* tetragonal HoNi2B2C (holmium nickel borocarbide) in I4/mmm, No. 139: PBEsol+DMFT max. long-lived d moment (PM state) 0.063 μB, instantaneous d-shell moment (maximum over sites) 1.044 μB, mass enhancement m*/m 1.155
* hexagonal Ir3Mn(11-20) slab in P-6m2, No. 187, 6.7 Å thin film: DFT-r2SCAN (remark: doubtful: it includes the strain energy of another functional's geometry) surface formation energy 2.40 J m⁻²